DFT results

At the PBEsol level, a (110)-oriented tetragonal Mn₃Fe₃Ni₄ surface [P4/mmm, tetragonal] (6.9 Å thick layer) shows a surface energy of 2.89 J/m².

At the HSE06 level, a (100)-oriented tetragonal Zr₂TaSi₂ surface [P4/mbm, tetragonal] (6.8 Å thick layer) (remark: doubtful: it includes the strain energy of another functional's geometry) shows a surface energy of 2.81 J/m².

At the SG4 level, a (110)-oriented monoclinic Ba₄PtAg₂ surface [C2/m, monoclinic] (4.5 Å thick layer) (remark: doubtful: it includes the strain energy of another functional's geometry) shows a surface energy of 0.56 J/m².

According to r2SCAN, the (10-10) surface of SrAu2Cu [R-3m] (3.8 Å film) has a surface energy of 1.02 J/m².